Calculated properties

Task: estimate the transition-state theory on rev-vdW-DF2//r2SCAN+rVV10 (no better than guessing on published processes) result for the initial uptake of RuO4 after the inhibitor butyl(dimethylamino)dimethylsilane (100 Pa; a full layer wherever it stays) on bare Ru(0001) versus methylated amorphous SiO2 (SiOCH model) with 2.8 Si-CH3 per nm² and 1.4 OH per nm² (precursor partial pressure 10 Pa) (remark: this method missed its lab check on sticking probabilities; first steps on ideal surfaces, not a film's selectivity; one patch of a glass that a learned potential made; the limits are for a further step that takes 1 s or no time; the slab may have a lower form; this approach missed its lab check on selectivity; uptake on Ru(0001) may be too high; uptake on SiOCH may be too low).
Answer: lower bound on the base-10 logarithm of the uptake rate on Ru(0001) relative to SiOCH at 350 °C 7.6 and upper end of the range of log10(rate on Ru(0001) / rate on SiOCH) for uptake at 350 °C 10.0